Calculated properties

crystal & case & functional & remark & result \\
\hline
(0001) surface of ruthenium with every fcc hollow occupied by one hydrogen atom & C atom (in C3H7O; bonded to H, O and 2 C) of reacted acetone (turned into C3H7O (with H from the slab, on Ru)), coverage 0.99 × 10¹⁴ cm⁻² & r2SCAN on r2SCAN+rVV10 geometries & other products may be lower & net Bader charge of the carbon atom in the ground state 0.46 e; final-state partial charge on C from Bader analysis, including the charge of the core hole -0.60 e; adsorbate's uptake of Bader electrons in response to core ionisation (overstates the charge transfer) 0.44 \\
gaseous SiHBrI & name: bromoiodosilyl radical & ωB97M-V without VV10//ωB97X-D3(BJ) & - & permanent dipole moment (PDM) 0.82 D \\